| formula | symmetry | system | theory | strain along the (0001) plane normal [%] |
|---|---|---|---|---|
| cesium lead chloride CsPbCl3 | R3m, #160 | -1% (0001) biaxial strain | DFT-PBEsol | 2.142 |